RbLuBeF6 (#11) by r²SCAN -> hole mass (along b) 15 m_e, hole mass (along c) 38 m_e
Rb5PtO2Se (P4/mmm) by r2SCAN+rVV10 -> volume 31.3 Å³/atom
Sr3GaN3 (P63/m) by r²SCAN -> electron effective mass 0.24 m_e
Am3O4Br (#63) by r²SCAN -> magnetisation 1.39 T
Ca7SeBr12 (#148) by r2SCAN+SOC -> r2SCAN gap with the coupling 4.50 eV
Ba3Au2In9 (#71) by r²SCAN -> electrons per atom (filled shells, In 5p) 2.3, band centre from the Fermi level (filled shells, In 5p) -2.65 eV
Zn3PBr2F (#6) by r2SCAN+rVV10 shifted to the HSE06 gap -> onset of direct absorption at 1 per μm 3.34 eV, calculated onset above band gap 0.54 eV, onset of direct absorption at 10 per μm 4.31 eV, direct absorption at 589 nm 0.00 per μm, efficiency of an ideal solar cell 0.5 μm thick by direct absorption 3.9 %
MgRhTe (#216) by r²SCAN -> states at Fermi level with spin-orbit coupling 0.50 per eV per atom
Hf4CoN2 (#63) by r²SCAN -> field gradient Vzz (Co) 7.94 ×10²¹ V/m², field gradient's asymmetry (Co) 0.32, quadrupole coupling size (Co) 80.7 MHz, highest NQR line (Co) 17.1 MHz, field gradient Vzz (N) -0.33 ×10²¹ V/m², field gradient's asymmetry (N) 0.74
MgPd4Al3 (#123) by r²SCAN -> bulk modulus 150 GPa
La3Pd4Zn2 (#12) by r²SCAN -> interband ε2 (3 eV) 9.9, interband ε2 (5 eV) 6.9
Sr2Pd4AuGe3 (#115) by r²SCAN -> volume 20.2 Å³/atom